Np2O2BrCl [P4mm] by r²SCAN shifted to the HSE06 gap -> theoretical blueshift of the absorption onset from the bandgap 0.39 eV, direct optical absorption onset E_onset at 10 μm⁻¹ 3.00 eV, coefficient of direct absorption for 589 nm light 0.00 per μm, ideal solar cell efficiency for a 0.5 μm thick absorber with direct absorption only 6.5 %
KFe3(CO3)4 [No. 5] by r²SCAN+U shifted to the HSE06 gap -> theoretical blueshift of the absorption onset from the bandgap 0.09 eV, direct optical absorption onset E_onset at 10 μm⁻¹ 3.16 eV, coefficient of direct absorption for 589 nm light 0.00 per μm, ideal solar cell efficiency for a 0.5 μm thick absorber with direct absorption only 14.0 %
Cs2CoVS4 [No. 70] by r²SCAN+rVV10 shifted to the HSE06 gap -> theoretical blueshift of the absorption onset from the bandgap 0.01 eV, direct optical absorption onset E_onset at 10 μm⁻¹ 1.89 eV, ideal solar cell efficiency for a 0.5 μm thick absorber with direct absorption only 28.7 %
C4N5S3Cl3 [P21/m] by r²SCAN+rVV10 shifted to the HSE06 gap -> theoretical blueshift of the absorption onset from the bandgap 0.13 eV, direct optical absorption onset E_onset at 10 μm⁻¹ 2.49 eV, coefficient of direct absorption for 589 nm light 0.00 per μm, ideal solar cell efficiency for a 0.5 μm thick absorber with direct absorption only 13.3 %
Fr2Fe2Cl7 [No. 8] by r²SCAN+U+rVV10 shifted to the HSE06 gap -> theoretical blueshift of the absorption onset from the bandgap 0.03 eV, direct optical absorption onset E_onset at 10 μm⁻¹ 2.19 eV, coefficient of direct absorption for 589 nm light 0.00 per μm, ideal solar cell efficiency for a 0.5 μm thick absorber with direct absorption only 5.5 %
Ba2SiPo2S2 [No. 11] by r²SCAN shifted to the HSE06 gap with spin–orbit coupling -> theoretical blueshift of the absorption onset from the bandgap 0.42 eV, direct optical absorption onset E_onset at 10 μm⁻¹ 2.23 eV, coefficient of direct absorption for 589 nm light 5.5 per μm, ideal solar cell efficiency for a 0.5 μm thick absorber with direct absorption only 21.0 %
RbPbI2F [No. 123] by r²SCAN+rVV10 shifted to the HSE06 gap -> theoretical blueshift of the absorption onset from the bandgap 0.02 eV, direct optical absorption onset E_onset at 10 μm⁻¹ 2.82 eV, coefficient of direct absorption for 589 nm light 0.00 per μm, ideal solar cell efficiency for a 0.5 μm thick absorber with direct absorption only 19.4 %
foordite tin niobate by r²SCAN shifted to the HSE06 gap -> theoretical blueshift of the absorption onset from the bandgap 0.13 eV, direct optical absorption onset E_onset at 10 μm⁻¹ 2.86 eV, coefficient of direct absorption for 589 nm light 0.00 per μm, ideal solar cell efficiency for a 0.5 μm thick absorber with direct absorption only 9.3 %
TlVCl2F [No. 123] by r²SCAN+U shifted to the HSE06 gap -> theoretical blueshift of the absorption onset from the bandgap 1.28 eV, direct optical absorption onset E_onset at 10 μm⁻¹ 5.38 eV, coefficient of direct absorption for 589 nm light 0.00 per μm, ideal solar cell efficiency for a 0.5 μm thick absorber with direct absorption only 0.8 %
SrWON2 [Pmc21] by r²SCAN shifted to the HSE06 gap -> theoretical blueshift of the absorption onset from the bandgap 1.01 eV, direct optical absorption onset E_onset at 10 μm⁻¹ 2.54 eV, coefficient of direct absorption for 589 nm light 0.32 per μm, ideal solar cell efficiency for a 0.5 μm thick absorber with direct absorption only 9.2 %
Rb3NaIrO4 [C2/c] by r²SCAN shifted to the HSE06 gap -> theoretical blueshift of the absorption onset from the bandgap 0.03 eV, direct optical absorption onset E_onset at 10 μm⁻¹ 3.08 eV, coefficient of direct absorption for 589 nm light 0.00 per μm, ideal solar cell efficiency for a 0.5 μm thick absorber with direct absorption only 5.8 %
Ce2Te7O17Br2 [No. 13] by r²SCAN shifted to the HSE06 gap -> theoretical blueshift of the absorption onset from the bandgap 0.11 eV, direct optical absorption onset E_onset at 10 μm⁻¹ 2.94 eV, coefficient of direct absorption for 589 nm light 0.00 per μm, ideal solar cell efficiency for a 0.5 μm thick absorber with direct absorption only 11.6 %